Nb-doped β-Ga2O3 (C2/m, 4.17% of Ga sites substituted, 1.6×10²¹ cm⁻³), periodic neutral impurity centers of C_1h symmetry, 6 O in the first coordination shell, pristine r2SCAN lattice vectors, non-SOC calculation
functional: TASK on r²SCAN geometries
remark: not checked against measurements; dopant states pin the Fermi level, so the carrier count is an estimate
mean energy of the second-lowest majority-spin Nb d level in the conduction band (above the valence band edge): 5.16 eV
bottom of the second-lowest majority-spin Nb d level in the conduction band (above the valence band edge): 5.12 eV
top of the second-lowest majority-spin Nb d level in the conduction band (above the valence band edge): 5.18 eV
filling of the second-lowest majority-spin Nb d level in the conduction band: 0.0 %
share on Nb of the second-lowest majority-spin Nb d level in the conduction band: 80 %